Computed values

Ir2SrB2 [Fddd, orthorhombic], neutral V(B) center, 30-atom cell by r2SCAN => average nearest-neighbor outward relaxation at the defect site 0.052 Å, largest atomic shift in the host crystal 0.090 Å
Sr2Rh4BiSb3 [C222], neutral Rh vacancy (site 2 of 3), 30-atom cell by r2SCAN => average nearest-neighbor outward relaxation at the defect site -0.022 Å, largest atomic shift in the host crystal 0.108 Å
Mg4ZrNb3N8 [R-3m], neutral Zr-on-Mg antisite (site 1 of 2), 32-atom cell by r2SCAN => average nearest-neighbor outward relaxation at the defect site 0.004 Å, largest atomic shift in the host crystal 0.030 Å
LaYP2 [P4/mmm], neutral P vacancy (next to 2 La and 4 Y), 32-atom cell by r2SCAN => average nearest-neighbor outward relaxation at the defect site 0.097 Å, largest atomic shift in the host crystal 0.146 Å
Sn5C3Ge2 [P3m1, trigonal], neutral V(Ge) center (site 1 of 2), 30-atom cell by r2SCAN => average nearest-neighbor outward relaxation at the defect site -0.364 Å, largest atomic shift in the host crystal 0.399 Å
SnCoHf [P-62c, hexagonal], neutral Hf(Co) center (10-fold site), 36-atom cell by PBEsol => average nearest-neighbor outward relaxation at the defect site 0.099 Å, largest atomic shift in the host crystal 0.147 Å
SnHgS [P-1, triclinic], neutral V(S) center, 36-atom cell by PBEsol => average nearest-neighbor outward relaxation at the defect site -0.314 Å, largest atomic shift in the host crystal 0.585 Å
AlLa3O [Pm-3m, cubic], neutral V(Al) center, 40-atom cell by r2SCAN => average nearest-neighbor outward relaxation at the defect site 0.056 Å, largest atomic shift in the host crystal 0.056 Å
Cu2Ta3 [I4/mmm, tetragonal], neutral V(Ta) center (9-fold site), 25-atom cell by r2SCAN (remark: doubtful: the result may have an error that comes from the set-up or the analysis) => average nearest-neighbor outward relaxation at the defect site -0.112 Å
Al3GaAs4 [P3m1, trigonal], neutral Ga(As) center (site 4 of 4), 32-atom cell by r2SCAN => average nearest-neighbor outward relaxation at the defect site 0.049 Å, largest atomic shift in the host crystal 0.084 Å
Al3Au2IrZrHf2 [Amm2, orthorhombic], neutral V(Au) center, 36-atom cell by r2SCAN => average nearest-neighbor outward relaxation at the defect site 0.002 Å, largest atomic shift in the host crystal 0.064 Å
Mo7W [R-3m, rhombohedral], neutral V(Mo) center (site 2 of 3), 32-atom cell by r2SCAN => average nearest-neighbor outward relaxation at the defect site -0.011 Å, largest atomic shift in the host crystal 0.032 Å
MnRbSe2 [I-4m2, tetragonal], neutral V(Mn) center, 36-atom cell by PBEsol => average nearest-neighbor outward relaxation at the defect site -0.005 Å, largest atomic shift in the host crystal 0.254 Å
InSr2NaBr6 [R3, rhombohedral], neutral V(Br) center (site 2 of 2), 30-atom cell by HSE06 => average nearest-neighbor outward relaxation at the defect site -0.235 Å, largest atomic shift in the host crystal 1.014 Å
Sc2N [R-3m], neutral N vacancy (site 1 of 2), 24-atom cell by r2SCAN => average nearest-neighbor outward relaxation at the defect site 0.066 Å, largest atomic shift in the host crystal 0.066 Å
Sc3Pd12Sn [P4/mmm], neutral Pd vacancy (site 4 of 5), 32-atom cell by r2SCAN => average nearest-neighbor outward relaxation at the defect site -0.030 Å, largest atomic shift in the host crystal 0.051 Å
Zn2Sc2O5 [P-3m1, trigonal], neutral V(O) center (next to 3 Sc and 3 Zn), 36-atom cell by r2SCAN => average nearest-neighbor outward relaxation at the defect site -0.049 Å, largest atomic shift in the host crystal 0.784 Å
Mo3Ni [Pm-3n], neutral Mo vacancy, 32-atom cell by r2SCAN => average nearest-neighbor outward relaxation at the defect site -0.046 Å, largest atomic shift in the host crystal 0.143 Å
Mg2Ge3O8 [P63mc, hexagonal], neutral V(O) center (next to 3 Ge and 1 Mg), 26-atom cell by r2SCAN => average nearest-neighbor outward relaxation at the defect site -0.034 Å, largest atomic shift in the host crystal 0.303 Å
FeMnBaAs2 [I-4m2, tetragonal], neutral V(As) center, 25-atom cell by r2SCAN => average nearest-neighbor outward relaxation at the defect site -0.105 Å, largest atomic shift in the host crystal 0.277 Å
Zn4Mg2S5Te [P3, trigonal], neutral V(Zn) center (next to 4 S), 36-atom cell by r2SCAN => average nearest-neighbor outward relaxation at the defect site -0.012 Å, largest atomic shift in the host crystal 0.096 Å
YSc3Al4N8 [Cm], neutral N vacancy (site 6 of 8), 48-atom cell by r2SCAN => average nearest-neighbor outward relaxation at the defect site 0.063 Å, largest atomic shift in the host crystal 0.133 Å
Cd5S4Se [R-3m, rhombohedral], neutral Se(Cd) center (site 3 of 3), 30-atom cell by r2SCAN => average nearest-neighbor outward relaxation at the defect site 0.091 Å, largest atomic shift in the host crystal 0.484 Å
VMo [Fd-3m], neutral Mo vacancy, 32-atom cell by r2SCAN => average nearest-neighbor outward relaxation at the defect site -0.083 Å, largest atomic shift in the host crystal 0.087 Å